Relaxed structures from a DFT study of interstitial O near the interface of amorphous Al2O3 on amorphous InGaZn4O7

They can include metastable forms and reference structures, such as a clean host or a free molecule. Learned potentials proposed many of the starting structures, and made any amorphous part.

A periodic cell (Al52Ga11In11O156Zn44, charge -2), relaxed in HSE06:
274
Lattice="11 0 0 0 11 0 0 0 25.5228" pbc="T T T"
Zn 3.573 4.377 0.047
O 8.558 7.726 0.144
Zn 0.579 1.342 0.183
O 5.535 3.895 0.157
Al 10.68 4.573 0.331
Zn 2.201 6.983 0.406
Zn 10.505 7.884 0.445
Zn 5.084 8.607 0.368
Ga 6.651 0.469 0.482
O 7.004 9.698 0.555
In 7.556 5.771 0.678
O 3.201 8.841 0.763
Zn 8.635 2.264 1.407
O 2.994 5.596 1.413
O 6.006 7.174 1.396
O 4.018 1.834 1.62
O 10.454 1.536 1.798
O 6.899 1.334 2.072
O 7.794 3.934 2.065
O 10.872 4.459 2.108
O 0.896 7.567 2.062
In 7.765 8.405 2.092
In 5.731 3.164 2.284
Zn 4.467 6.484 2.383
O 8.627 6.523 2.5
Zn 1.385 5.652 2.608
Zn 2.39 8.887 2.648
Zn 10.773 10.852 2.733
O 9.583 9.302 2.89
O 1.733 10.703 2.927
Ga 3.114 0.964 2.997
Zn 0.378 2.765 3.169
O 4.895 4.84 3.296
Zn 10.566 7.681 3.547
In 9.022 4.793 3.627
O 3.842 7.899 3.603
O 7.017 9.565 3.603
O 2.248 2.476 3.664
Zn 6.383 0.609 3.821
O 4.46 10.985 3.757
O 5.599 2.471 4.358
Zn 5.314 8.959 4.405
O 1.958 5.499 4.459
Ga 8.709 9.992 4.546
O 10.34 0.138 4.687
O 10.271 3.366 4.696
In 3.406 3.876 4.734
O 1.026 8.464 4.75
Zn 5.86 5.724 4.761
O 10.002 6.298 4.977
Zn 2.641 7.298 5.096
Zn 1.103 10.408 5.173
O 7.767 0.424 5.29
O 7.658 4.975 5.255
O 6.474 7.368 5.499
Zn 4.396 0.572 5.638
Zn 9.505 1.563 5.846
O 9.001 8.646 5.773
In 0.436 4.798 5.915
Ga 8.237 6.83 5.886
O 4.801 4.668 6.023
O 2.544 0.303 6.081
O 5.198 9.807 6.141
In 6.505 3.237 6.163
O 2.129 3.549 6.452
In 10.859 8.1 6.515
O 3.406 7.828 6.781
Zn 6.737 10.862 6.883
O 5.468 1.48 7.016
Zn 1.599 1.717 6.959
O 8.198 2.383 7.114
Zn 5.457 8.167 7.166
O 0.778 6.474 7.267
Zn 2.939 9.689 7.33
O 0.896 9.614 7.375
O 10.758 1.401 7.456
O 8.782 6.864 7.722
Zn 4.789 5.165 7.891
O 0.117 4.147 7.951
O 6.347 4.067 8.191
Zn 2.46 6.926 8.2
Zn 9.683 2.875 8.36
O 6.846 9.662 8.395
Zn 4.282 1.235 8.54
Ga 1.931 3.878 8.502
O 5.698 6.806 8.502
Zn 0.115 10.877 8.595
O 2.601 2.118 8.737
Zn 7.048 2.384 8.813
Zn 10.313 5.752 8.814
O 3.182 5.203 8.888
Zn 7.387 5.613 8.89
O 3.916 10.335 8.901
In 8.356 8.485 9.12
O 8.883 4.458 9.432
O 9.579 10.09 9.652
O 5.732 1.417 9.92
O 2.405 7.792 9.878
Zn 5.721 10.222 10.024
O 8.646 2.009 10.075
O 1.185 0.067 10.232
O 10.525 7.061 10.224
O 1.545 3.882 10.335
O 7.56 7.085 10.418
Zn 5.502 7.268 10.368
In 2.864 9.707 10.658
Ga 8.589 0.318 10.758
In 2.115 1.889 10.911
Ga 8.515 3.66 11.125
Zn 3.304 5.026 11.056
Ga 1.135 7.274 11.069
O 4.76 8.865 11.223
Zn 10.856 10.012 11.325
O 7.21 10.311 11.291
Ga 5.502 2.439 11.412
O 6.697 3.861 11.371
O 3.874 3.228 11.713
Zn 9.049 6.909 11.678
O 3.428 0.426 11.786
Zn 0.442 4.396 11.801
O 9.614 4.948 11.94
O 4.869 6.109 11.863
O 1.198 8.852 12.027
O 9.717 0.277 12.216
O 1.715 5.898 12.205
O 0.657 2.51 12.349
Zn 6.416 5.301 12.72
O 9.379 8.552 12.679
Zn 4.676 7.816 12.925
O 8.486 2.613 12.953
Zn 7.752 9.555 12.992
O 5.677 1.55 13.125
Ga 10.131 1.802 13.144
Al 4.081 0.6 13.392
O 7.905 6.213 13.662
Zn 0.018 8.604 13.672
Zn 4.2 3.369 13.807
Zn 9.574 5.336 13.897
O 3.017 7.593 13.943
Ga 7.077 2.416 14.123
Al 2.008 6.134 14.074
O 6.266 8.324 14.086
Zn 1.494 2.666 14.226
O 3.181 1.733 14.292
O 6.116 4.047 14.302
O 2.671 4.472 14.295
O 0.244 6.758 14.347
O 4.189 10.061 14.324
O 10.642 3.939 14.469
O 10.99 1.343 14.643
O 7.22 10.587 14.614
O 1.206 9.717 14.819
Al 2.828 9.011 14.947
Al 7.474 7.321 14.983
Al 5.749 9.764 15.215
Al 0.312 0.008 15.637
O 7.757 1.864 15.789
O 8.897 7.846 15.911
Al 8.085 0.155 15.998
Al 5.853 4.748 16.027
O 4.324 5.686 16.028
O 9.678 10.41 16.024
O 1.867 6.044 16.101
Al 0.241 6.72 16.135
O 4.585 3.255 16.181
Al 10.787 3.839 16.168
Al 2.999 4.385 16.156
O 6.747 6.362 16.247
O 1.499 3.251 16.318
O 5.319 0.178 16.55
O 3.13 8.513 16.593
O 10.121 5.479 16.701
O 6.238 8.881 16.684
O 7.393 4.162 16.943
Al 9.666 8.942 16.995
O 0.906 0.516 17.13
Al 4.829 1.791 17.101
O 0.294 8.228 17.092
O 9.838 2.919 17.259
Al 3.425 6.457 17.394
Al 7.955 2.555 17.506
Al 8.515 5.383 17.549
Al 1.608 1.991 17.57
O 7.696 10.946 17.74
Al 6.354 7.437 17.772
Al 1.899 8.686 17.837
O 3.281 1.529 17.961
O 3.063 4.696 17.964
Al 6.03 10.221 17.955
O 6.165 2.335 18.209
O 4.948 6.577 18.446
O 7.712 6.584 18.584
O 2.369 7.208 18.62
O 9.465 9.418 18.698
O 2.206 10.032 18.888
O 1.071 2.927 18.965
O 8.781 1.867 19.055
Al 10.164 3.071 19.106
O 9.106 4.558 19.115
O 5.971 8.812 19.076
Al 8.905 0.112 19.224
O 5.071 0.117 19.329
Al 3.316 0.342 19.273
Al 2.494 4.171 19.514
Al 5.717 3.08 19.718
O 3.927 3.076 20.125
O 6.408 4.677 20.058
O 1.109 5.293 20.072
Al 5.155 5.921 20.061
Al 9.998 8.498 20.079
Al 8.134 5.628 20.154
O 0.719 8.407 20.185
O 10.669 0.243 20.279
Al 2.006 6.956 20.331
Al 1.169 10.144 20.45
O 9.309 6.992 20.458
O 3.545 5.553 20.635
Al 5.034 8.619 20.556
O 7.753 10.793 20.563
Al 6.099 0.318 20.848
O 2.442 0.417 20.82
O 10.488 3.026 20.948
O 3.312 8.306 20.974
O 5.901 2.042 21.142
O 5.844 7.132 21.178
Al 0.537 4.356 21.417
O 5.296 9.96 21.65
Al 10.733 1.424 21.666
O 9.517 9.176 21.654
Al 4.267 2.6 21.853
O 2.156 3.761 22.026
O 8.355 5.543 22.019
O 1.828 6.629 22.135
Al 9.023 7.285 22.185
Al 8.405 10.472 22.229
O 0.939 10.071 22.387
O 9.228 1.113 22.524
Al 3.266 5.314 22.499
Al 2.336 0.312 22.61
Al 2.98 8.039 22.744
O 3.955 1.13 22.789
O 4.703 4.057 22.812
O 1.055 1.622 22.923
O 6.836 0.299 22.982
O 10.762 4.812 22.953
O 7.624 7.93 22.986
O 4.211 6.794 23.148
Al 5.973 7.194 23.067
Al 8.937 4.58 23.338
O 10.434 7.478 23.261
O 7.544 3.365 23.381
Al 10.61 9.29 23.382
Al 5.071 10.522 23.373
Al 7.888 1.646 23.534
O 3.264 9.81 23.463
Al 0.82 6.344 23.654
Al 1.64 3.269 23.759
O 8.96 9.927 23.896
Al 6.035 4.209 23.991
O 2.266 5.075 24.072
O 5.748 8.834 24.077
O 6.549 5.863 24.186
O 1.943 7.842 24.218
Al 7.696 8.86 24.545
O 3.02 2.739 24.739
O 5.062 0.376 25.049
Al 2.122 9.546 24.988
O 0.396 3.164 25.083
O 9.066 4.714 25.116
O 0.3 9.507 25.088
O 8.015 1.454 25.249
O 2.182 0.32 25.389
O 0.328 6.136 25.406
Al 3.64 1.333 25.497

A periodic cell (Al104Ga22In22O311Zn88, charge +2), relaxed in HSE06:
547
Lattice="11 11 0 -11 11 0 0 0 25.5228" pbc="T T T"
O -8.833 11.318 0.007
Al -7.399 12.354 0.028
Al 3.634 12.355 0.011
Zn 3.573 15.396 0.033
Zn 0.558 12.327 0.126
O -5.509 14.882 0.115
Zn 0.547 1.347 0.174
O -2.44 7.792 0.191
O 5.52 14.894 0.159
O -2.44 18.764 0.158
Al -0.31 4.596 0.328
Al -0.303 15.592 0.313
Zn 2.249 6.975 0.354
Zn -0.478 7.912 0.387
Zn 5.11 8.629 0.364
Zn -5.911 8.661 0.39
Zn 2.247 17.972 0.358
Zn -0.476 18.912 0.398
Ga -4.374 11.528 0.52
Ga 6.655 11.504 0.486
O 7 9.73 0.564
O -3.991 9.768 0.613
In -3.411 16.848 0.618
In -3.415 5.862 0.656
O -7.799 8.841 0.778
O 3.223 8.836 0.761
O 3.018 5.606 1.412
O -4.962 7.239 1.444
O 6.036 7.18 1.43
Zn -2.368 13.35 1.388
Zn 8.628 13.315 1.396
O 3.006 16.613 1.431
O -7.045 12.89 1.684
O 3.982 12.88 1.667
O -0.565 1.571 1.823
O -0.564 12.562 1.788
O -3.259 15.02 2.025
O -3.214 4.01 2.051
O -0.127 4.492 2.113
O 0.897 7.6 2.083
In -3.243 8.488 2.142
In 7.764 8.468 2.098
O -4.164 12.436 2.134
O 6.879 12.383 2.088
O -0.137 15.489 2.1
O 0.883 18.602 2.072
In -5.335 14.222 2.153
In 5.74 14.222 2.238
Zn -6.526 6.543 2.364
Zn 4.488 6.47 2.365
Zn 1.383 5.694 2.559
O -2.306 6.631 2.574
Zn -8.629 8.898 2.618
Zn 2.4 8.877 2.589
Zn 1.366 16.712 2.567
O -2.257 17.636 2.563
Zn -0.267 10.897 2.726
Zn 10.742 10.92 2.795
O -1.456 20.396 2.93
O -1.445 9.379 2.968
O 1.71 10.681 3.009
Ga -7.927 11.953 3.041
Ga 3.082 11.973 3.002
Zn 0.338 2.806 3.146
O -9.305 10.683 3.062
Zn 0.378 13.802 3.087
O -6.126 15.783 3.324
O 4.914 15.908 3.301
Zn -0.499 7.69 3.496
Zn -0.524 18.699 3.483
In -2.062 4.851 3.635
O -7.182 7.918 3.627
O 3.836 7.878 3.61
O 6.968 9.589 3.626
In -2.055 15.834 3.595
O -3.985 9.638 3.709
O -6.549 10.948 3.729
O 2.168 2.435 3.778
O 4.411 11.022 3.82
Zn -4.638 11.589 3.823
Zn 6.322 11.654 3.823
O 2.202 13.45 3.772
O 5.526 13.56 4.349
O 1.965 5.465 4.441
Zn -5.754 9.029 4.445
Zn 5.284 8.98 4.409
O 1.949 16.447 4.449
Ga 8.666 10.033 4.572
Ga -2.288 10.059 4.637
O -5.767 13.375 4.647
O -0.761 14.371 4.621
In 3.481 14.876 4.571
O -0.787 3.431 4.688
In 3.4 3.831 4.699
O -0.642 11.169 4.746
Zn 5.715 5.797 4.794
O 0.967 8.395 4.833
O 10.306 11.178 4.787
O 0.951 19.382 4.798
Zn -5.249 5.788 4.851
O -1.034 6.354 5.039
Zn 1.133 10.343 5.044
Zn 2.638 7.301 5.073
O -1.067 17.286 5.054
Zn 2.621 18.297 5.063
Zn -9.917 10.363 5.189
O -3.506 16.005 5.151
O -3.426 5.061 5.273
O 7.684 11.448 5.32
O -3.218 11.548 5.408
O -4.634 7.44 5.576
O 6.382 7.394 5.565
Zn -6.598 11.696 5.616
In 0.388 4.852 5.737
Zn 4.256 11.529 5.694
In 0.363 15.82 5.747
Zn -1.386 12.649 5.787
O -2.04 19.649 5.757
Zn -1.563 1.571 5.911
Ga -2.86 6.9 5.912
O -2.051 8.69 5.851
Ga -2.844 17.882 5.873
O 4.64 4.721 6.106
O -8.445 11.342 6.137
O 4.626 15.671 6.068
O 5.054 9.777 6.168
O -5.895 9.914 6.2
O 2.408 11.221 6.203
In -4.64 14.338 6.174
In 6.451 14.254 6.162
In -0.201 19.004 6.528
O 1.853 3.611 6.648
In -0.206 7.956 6.552
O 1.724 14.572 6.732
O 3.28 7.703 6.842
O -7.673 7.787 6.801
Zn -4.282 10.83 6.931
Zn 6.622 10.851 6.859
O -2.582 13.897 6.865
Zn 1.544 1.68 6.994
O 5.364 12.491 7.005
Zn 1.53 12.638 7.073
O 8.191 13.469 7.124
O -1.949 15.136 7.088
Zn -5.593 8.227 7.241
Zn 5.351 8.187 7.21
Zn -8.085 9.68 7.318
O -5.275 12.567 7.314
O 0.833 20.578 7.335
O 0.569 6.166 7.418
Zn 2.836 9.584 7.415
O 0.638 17.247 7.381
O -0.267 1.508 7.573
O 0.84 9.34 7.596
O -0.319 12.397 7.621
O -2.28 6.884 7.733
O -2.281 17.961 7.728
Zn 4.712 16.165 7.949
Zn 4.706 5.22 7.981
Zn 2.312 6.83 8.248
O 6.266 15.067 8.172
O -4.633 15.174 8.211
Zn 2.431 17.861 8.207
O -4.231 9.612 8.44
O 6.735 9.686 8.39
Zn -1.284 2.874 8.534
Ga 2.004 3.846 8.517
O -5.389 6.794 8.537
O 5.607 6.84 8.54
Ga 2.04 14.845 8.548
O -1.932 15.341 8.497
Zn 0.097 10.725 8.641
Zn -6.745 12.16 8.587
Zn 4.26 12.19 8.579
Zn 0.086 21.842 8.583
Zn -3.674 5.64 8.827
Zn 7.006 13.393 8.787
Zn -3.638 16.762 8.769
O -7.129 10.295 8.914
O 3.855 10.307 8.931
O -8.411 13.122 8.87
O 2.57 13.114 8.901
Zn -4.223 13.463 8.939
Zn -0.881 13.648 8.947
Zn -0.582 16.793 8.869
Zn -0.733 5.733 8.962
O 3.146 5.129 9.114
In -2.642 8.488 9.115
In 8.267 8.573 9.116
O 3.143 16.162 9.11
O -2.19 4.471 9.345
O 0.432 4.021 9.418
O 0.476 14.987 9.516
O 9.554 10.105 9.624
O -1.506 10.139 9.656
O 2.322 18.765 9.842
O 2.414 7.697 9.913
O 5.715 12.411 9.93
O -2.501 13.118 10.037
Zn -5.282 10.218 10.106
Zn 5.68 10.255 10.065
O -5.389 12.369 10.059
O 8.573 13.043 10.062
O -9.83 10.96 10.22
O -0.54 7.146 10.277
O 1.2 10.97 10.253
O -3.424 18.028 10.344
O -3.446 7.111 10.428
Zn -5.452 7.279 10.409
Zn 5.522 7.28 10.41
O -0.516 17.933 10.381
In -8.148 9.624 10.669
In 2.862 9.602 10.696
Ga 8.58 11.351 10.743
Ga -2.426 11.362 10.772
In -8.904 12.695 10.956
In 2.175 12.684 11.007
Ga -2.561 3.69 11.107
Ga 1.097 7.266 11.086
Ga 1.134 18.24 11.102
Zn 3.449 5.119 11.232
O -6.242 8.849 11.247
O 7.246 10.26 11.243
O 4.786 8.85 11.256
Zn 3.504 16.089 11.258
Zn 0.397 4.404 11.392
Zn -0.2 9.992 11.417
O -3.813 10.435 11.39
Ga 5.433 13.477 11.395
O -4.485 14.781 11.414
O 6.622 14.906 11.357
Zn -0.21 20.954 11.361
Ga -5.748 13.387 11.515
O -7.393 14.185 11.513
O 3.726 14.171 11.471
Ga -2.728 14.365 11.472
Zn 0.4 15.396 11.465
O -1.528 15.705 11.694
Zn -2.054 17.951 11.727
Zn -2.008 6.997 11.752
O -7.579 11.324 11.848
O 3.504 11.301 11.831
O -1.403 4.957 11.851
O 4.953 6.134 11.939
O -6.04 6.154 11.956
O -1.109 11.582 11.997
O 1.197 19.814 12.034
O 0.669 2.638 12.129
O 1.697 5.768 12.071
O 1.207 8.825 12.051
O 9.754 11.376 12.136
O 1.731 16.738 12.066
O 0.787 13.661 12.216
O -1.574 8.742 12.639
O -1.598 19.635 12.623
Zn -4.51 5.31 12.788
Zn -4.595 16.254 12.825
O -2.525 2.644 12.885
Zn -6.284 7.855 12.994
Zn 4.747 7.857 12.991
Zn -3.282 9.594 13.049
Zn 7.768 9.616 13.002
Ga -0.835 1.915 13.079
O 5.673 12.615 13.112
O -2.62 13.406 13.053
O -5.487 12.585 13.241
Ga -0.768 12.969 13.192
Al 4.17 11.516 13.421
Al -7.016 11.499 13.483
O -2.992 17.205 13.545
O -2.987 6.276 13.613
Zn 0.035 8.592 13.707
Zn -1.338 16.253 13.734
Zn 0.012 19.579 13.677
Zn -1.33 5.293 13.807
O 3.025 7.529 13.886
O 2.982 18.516 13.879
Al 2.011 6.075 14.045
Al 1.986 17.044 14.033
O 6.385 8.313 14.094
O -4.656 8.365 14.098
Ga 7.13 13.433 14.118
Zn 4.335 14.257 14.128
O 0.171 17.632 14.146
Zn 1.486 2.732 14.161
O 2.723 4.433 14.249
O 0.23 6.694 14.249
Zn 1.634 13.623 14.177
Zn -6.749 14.205 14.167
O 2.729 15.404 14.227
O 4.262 9.96 14.334
O -7.932 12.644 14.332
O 3.262 12.637 14.318
Ga -4.002 13.293 14.26
O 6.193 15.074 14.342
O 0.134 1.235 14.414
O -0.419 3.777 14.417
O -6.816 9.963 14.379
O 0.247 12.183 14.425
O -0.553 14.667 14.36
O -4.821 15.018 14.368
O 7.228 10.645 14.592
O -3.804 10.685 14.634
O 1.217 20.61 14.848
O 1.261 9.613 14.871
Al -3.389 18.292 14.941
Al -3.452 7.329 14.99
Al -8.175 8.876 14.975
Al 2.879 8.911 14.958
Al 5.824 9.748 15.252
Al -5.229 9.782 15.272
Al -10.649 11 15.559
Al 0.376 10.968 15.605
O 7.799 12.894 15.768
O -1.877 18.783 15.789
O -1.991 7.841 15.865
O -3.231 12.856 15.869
O 1.716 16.972 15.921
O 4.354 5.679 16.018
O 1.836 6.02 15.997
O -1.289 10.414 15.989
O 9.7 10.401 15.957
Al -2.885 11.149 16.046
Al 8.125 11.186 15.984
O 4.299 16.695 16.009
Al 0.084 17.718 15.992
Al -0.233 3.804 16.137
Al 0.208 6.721 16.072
Al -0.271 14.756 16.088
Al 2.908 15.467 16.14
Al -5.106 15.765 16.076
Al 5.872 15.784 16.075
Al 2.948 4.446 16.167
O -4.253 6.393 16.212
O -6.413 14.221 16.19
O 1.467 14.241 16.234
O 4.607 14.258 16.182
O -4.144 17.357 16.204
O 1.49 3.27 16.285
O -0.957 16.388 16.522
O -0.879 5.445 16.618
O -7.845 8.363 16.611
O 3.203 8.406 16.603
O -5.68 11.162 16.577
O 5.346 11.155 16.552
O -4.655 8.9 16.702
O 6.427 8.899 16.692
O -3.599 4.179 16.983
Al -1.279 8.951 16.999
O -3.64 15.142 17.01
Al -1.269 19.95 16.965
O 0.334 8.198 17.077
O 0.903 11.54 17.093
O -10.12 11.558 17.055
Al 4.849 12.781 17.114
O 0.316 19.155 17.07
Al -6.165 12.772 17.164
O -1.167 2.912 17.257
O -1.158 13.867 17.25
Al 3.516 6.496 17.412
Al 3.532 17.492 17.44
Al 1.61 2.001 17.543
Al 1.617 13.005 17.534
Al 7.958 13.547 17.527
Al -2.478 16.357 17.524
Al -2.419 5.346 17.579
Al -3.049 13.54 17.578
O 7.74 11.025 17.728
Al -4.58 7.442 17.79
Al 6.428 7.461 17.792
Al 1.931 8.653 17.837
O -3.277 10.963 17.776
O 3.069 4.736 17.942
O 3.287 12.535 17.933
O 3.023 15.74 17.917
Al 1.891 19.613 17.854
Al -4.935 10.223 17.996
Al 6.093 10.251 17.977
O -7.729 12.522 17.962
O 6.173 13.345 18.209
O -4.839 13.323 18.252
O -5.961 6.522 18.444
O 5.037 6.551 18.424
O -3.208 6.596 18.556
O 2.424 7.197 18.629
O -3.212 17.603 18.552
O -1.509 9.427 18.693
O 2.431 18.18 18.65
O -1.528 20.424 18.658
O -8.808 10.023 18.827
O 2.224 10.034 18.844
O 1.086 2.946 18.934
O 1.093 13.949 18.921
Al -0.806 3.075 19.115
O -1.824 4.582 19.134
O -5.036 8.795 19.082
O 5.968 8.821 19.06
O -2.207 12.888 19.104
O 8.791 12.902 19.088
Al -0.8 14.071 19.101
O -1.84 15.569 19.08
Al 8.941 11.142 19.234
Al -7.688 11.313 19.25
Al 3.331 11.344 19.247
O -5.929 11.109 19.333
Al -2.064 11.127 19.264
O 5.092 11.139 19.316
Al 2.505 4.189 19.491
Al 2.502 15.189 19.48
Al -5.269 14.107 19.748
Al 5.743 14.107 19.722
O -4.539 4.697 20.071
O 1.136 5.299 20.074
Al -5.801 5.932 20.102
Al 5.191 5.94 20.075
Al -0.99 8.512 20.09
O -7.064 14.117 20.11
O 3.945 14.126 20.094
O -4.548 15.7 20.061
O 1.141 16.289 20.084
Al -2.815 16.623 20.142
O 0.725 19.402 20.134
Al -1.002 19.502 20.054
Al -2.824 5.638 20.169
O 0.734 8.412 20.158
Al 2.029 6.963 20.335
O -0.329 11.248 20.275
O 10.668 11.246 20.257
Al 2.033 17.952 20.35
Al -9.829 10.135 20.42
Al 1.186 10.148 20.424
O -1.689 7.017 20.484
O 7.753 10.808 20.547
O -1.673 17.996 20.457
O 3.57 5.587 20.633
Al -5.958 8.643 20.586
Al 5.04 8.652 20.561
O -3.252 10.806 20.581
O 3.575 16.589 20.648
O -8.56 11.407 20.786
O 2.447 11.431 20.784
O -0.471 3.026 20.949
Al -4.907 11.343 20.86
Al 6.105 11.354 20.854
O -0.466 14.024 20.941
O -7.688 8.342 20.986
O 3.316 8.339 20.974
O 5.894 13.075 21.145
O -5.139 7.161 21.207
O 5.854 7.168 21.18
O -5.115 13.062 21.162
Al 0.565 4.361 21.417
Al 0.58 15.347 21.426
O -1.481 20.185 21.636
Al -0.257 1.422 21.661
O -1.473 9.2 21.67
O -5.698 9.986 21.676
O 5.298 9.995 21.65
Al -0.26 12.424 21.674
Al -6.769 13.63 21.849
Al 4.245 13.647 21.843
O 2.184 3.757 22.035
O -2.633 5.564 22.043
O 2.203 14.754 22.045
O -2.619 16.544 22.015
O 1.837 6.646 22.136
O 1.841 17.644 22.145
Al -1.981 7.308 22.21
Al -2.601 10.491 22.247
Al 8.407 10.489 22.214
Al -1.971 18.294 22.18
O -10.052 10.065 22.351
O 0.957 10.08 22.361
Al 3.28 5.34 22.494
O -1.768 12.134 22.539
O 9.234 12.126 22.515
Al 3.293 16.344 22.513
Al -8.656 11.312 22.575
Al 2.353 11.327 22.574
Al 2.982 8.072 22.741
Al -8.022 8.076 22.754
O -7.054 12.147 22.778
O 3.956 12.16 22.77
O -6.296 15.084 22.805
O 4.721 15.092 22.818
O 1.061 1.609 22.928
O 1.063 12.618 22.941
O -0.211 4.82 22.957
O 7.635 7.928 22.999
O -3.369 7.958 23.028
O -4.164 11.324 23.022
O 6.84 11.327 22.983
O -0.203 15.807 22.96
Al -5.022 7.231 23.099
Al 5.975 7.222 23.068
O -6.784 6.84 23.174
O 4.214 6.826 23.155
Al -2.039 4.59 23.343
O -0.565 7.502 23.288
Al -2.033 15.578 23.324
O -0.564 18.491 23.265
Al -0.381 9.321 23.366
Al -5.933 10.576 23.394
Al 5.072 10.572 23.372
O -3.441 14.383 23.39
O 7.564 14.387 23.403
Al -0.386 20.307 23.356
O -7.746 9.853 23.495
O 3.267 9.851 23.477
Al 7.902 12.664 23.535
Al 0.823 6.362 23.645
Al -3.106 12.664 23.556
Al 0.824 17.361 23.647
Al 1.625 3.264 23.753
Al 1.65 14.275 23.766
O 8.962 9.946 23.88
O -2.03 9.963 23.914
Al -4.957 15.224 23.965
Al 6.051 15.229 23.999
O 2.272 5.094 24.071
O -5.238 8.886 24.117
O 5.761 8.867 24.078
O 2.282 16.096 24.085
O -4.464 5.893 24.228
O 1.944 7.875 24.213
O -4.465 16.881 24.2
O 1.936 18.873 24.22
Al 7.696 8.893 24.533
Al -3.305 8.918 24.571
O -8.015 13.733 24.753
O 3.014 13.744 24.756
Al -8.884 9.574 25.007
Al 2.136 9.575 24.991
O 0.373 3.17 25.081
O -1.922 4.769 25.122
O 0.311 9.555 25.078
O -5.961 11.425 25.094
O 5.061 11.416 25.067
O 0.396 14.168 25.088
O -1.919 15.738 25.109
O 0.294 20.545 25.067
O -3.011 12.502 25.288
O 8.027 12.476 25.259
O 0.356 6.159 25.417
O 0.346 17.158 25.41
Zn 3.547 4.403 25.509
O 2.194 11.32 25.501
